DFT results

crystal	space group	method	result
La4PtIn12	Im-3m	r²SCAN	interband ε2 (3 eV) 9.2; interband ε2 (5 eV) 8.5
La$_{2}$Ni$_{4}$Ga$_{3}$Ge	P$\bar{4}$m2, No. 115	r²SCAN	interband ε2 (3 eV) 9.9; interband ε2 (5 eV) 8.1
Sr$_{2}$Ag$_{2}$Zn$_{15}$	R$\bar{3}$m, No. 166	r²SCAN	interband ε2 (0.5 eV) 105; interband ε2 (0.75 eV) 78; interband ε2 (1 eV) 55; interband ε2 (1.25 eV) 37; interband ε2 (1.5 eV) 29; interband ε2 (2 eV) 22
Pd$_{2}$TiSi	Cmcm, No. 63	r²SCAN	interband ε2 (3 eV) 16; interband ε2 (5 eV) 7.0